Simulation summary

## Hg4SiO4 [P-1, No. 2]
r2SCAN+rVV10 results
heat of formation: -1.23 eV atom⁻¹

## barium lithium orthosilicate (Li2BaSiO4) [P6_3cm, No. 185], species: SiO2, start: crystal
HSE06 results
decomposition energy for loss of solid SiO2: 2.11 eV per formula unit of SiO₂
weight fraction released as SiO2 in the first step: 12.3 %

## Be3Zn3Se4S2 [I-42d, No. 122]
r2SCAN results
G: 44 GPa
Young's modulus: 111 GPa

## TiFeB2O6 [P-1, No. 2]
r2SCAN+U results
remark: the magnetic order is undecided
largest site-resolved magnetic moment: 3.41 μ_B
J_s: 0.45 T
energy advantage of parallel spin alignment over the best alternative arrangement: 0.0 meV per magnetic atom

## HfNi3O5 [P2_1/c, No. 14]
r2SCAN+U results
mass density: 7.73 g cm⁻³
signed distance to the hull of all other phases (positive above): 51 meV atom⁻¹

## CoMgN [P4_2/mmc, No. 131]
PBEsol results
remark: the magnetic order is undecided
largest site-resolved magnetic moment: 0.25 μ_B
J_s: 0.00 T
magnitude of the spin polarization at the Fermi level: 0.00 %
energy advantage of parallel spin alignment over the best alternative arrangement: -1 meV per magnetic atom

## Ta3C [Immm, No. 71]
r2SCAN results
volume: 15.2 Å³/atom

## Sc2O2Se [P-3m1]
r2SCAN+rVV10 results
volume: 14.2 Å³/atom

## CuBO2 [I-4]
HSE06 results
calculated minimum direct energy gap: 3.62 eV

## NiRb2As2 [Cmcm, No. 63]
r2SCAN results
mass density: 4.33 g cm⁻³
signed distance to the hull of all other phases (positive above): -27 meV atom⁻¹
crystal binding energy relative to isolated atoms: 2.89 eV atom⁻¹

## CdSrFr2At6 [I4/m, No. 87], (101) facet
r2SCAN+rVV10 results
remark: perhaps lowered by a distortion
E_surf: 0.22 J/m2

## Mn4CrC3 [Cmcm, No. 63]
PBEsol results
G: 134 GPa
Young's modulus: 332 GPa

## Mn4SiTe2 [I4/mmm, No. 139]
r2SCAN+rVV10 results
mass density: 5.18 g cm⁻³
signed distance to the hull of all other phases (positive above): 119 meV atom⁻¹
crystal binding energy relative to isolated atoms: 3.75 eV atom⁻¹

## Co4Ni [I4/m], (312) surface
r2SCAN results
E_surf: 2.62 J/m2

## SbTeBr [Pnma, No. 62], (102) facet
r2SCAN+rVV10 results
E_surf: 0.25 J/m2

## Li3Pt6Al [Cmmm], (151) surface
r2SCAN results
E_surf: 1.39 J/m2